Computed values

| formula | space group | case | theory | remark | A_iso(¹¹⁵In) [MHz] | axial hyperfine parameter b for indium-115 (with A∥ = a + 2b) [MHz] |
|---|---|---|---|---|---|---|
| bixbyite indium oxide | Ia-3 | As atom occupying an O lattice site, charge +2, spin 1/2, about C1 symmetry, nucleus: In with 5 O at 2.09 to 2.24 Å and 1 As at 2.76 Å, 2.76 Å from the atom with the most spin | DD-PBE0 on HSE06 geometries | this charge is never the stable one; the isotropic part lacks core polarization | -9.26 | 19.4 |